[r2SCAN+rVV10] wurtzite Al0.75Sc0.25N with Ge on 6.25% of the cation sites and compensating vacancies on 2.08% of the cation sites, stress-free, one quasi-random Al32Sc12Ge3N48 cell, uniform polarization reversal through the layered hexagonal structure: volume per cation site (at the transition state) = 21.37 Å³, c/a ratio (at the transition state) = 1.271, computed band gap (at the transition state) = 2.41 eV
[r2SCAN+rVV10] ferroelectric Pca21-phase HfO2 with uncompensated V_O (4.69% of O sites), variable-cell relaxation to zero stress, Hf32O61 supercell: volume per cation site = 32.87 Å³, mean polar displacement of the anions from their fluorite sites = 0.310 Å
[r2SCAN+rVV10] wurtzite AlN co-doped with Mg (8.33% of cation sites) and Hf (8.33% of cation sites), no applied stress, one quasirandom Al40Mg4Hf4N48 supercell, lowest-energy route found for polarity inversion of 48 f.u., path unconstrained: volume per cation site (at the transition state) = 22.10 Å³, c/a ratio (at the transition state) = 1.578, computed band gap (at the transition state) = 2.85 eV
[r2SCAN+rVV10] polar HfO2 (Pca2_1, No. 29) with 12.5% La occupancy of the cation positions, the dopants grouped on adjoining sites and 3.12% of the O positions left empty to compensate, variable-cell relaxation to zero stress, Hf28La4O62 supercell (remark: the polar phase is strongly distorted): volume per cation site = 34.66 Å³, mean polar displacement of the anions from their fluorite sites = 0.216 Å